DFT (r2SCAN) gives an O atom (bonded to 1 In, 1 Ga and 2 Zn; 3.11 Å from the defect) at an O vacancy (charge 0; the missing O was bonded to 3 In; nearest metals In at 1.7 Å, In at 1.9 Å, In at 2.0 Å, Zn at 3.1 Å and Zn at 3.4 Å) in amorphous InGaZnO4 of low density (4.75 g/cm³) (remark: such values missed their lab check; a learned potential made the glass) a C_Q(¹⁷O) of 3.61 MHz and an EFG asymmetry parameter η of 0.65.